Simulation summary

With DFT-PBEsol, we obtain for the (010) surface of AgSbS2 in Pnma (9.6 Å film) an electron affinity χ of 4.22 eV.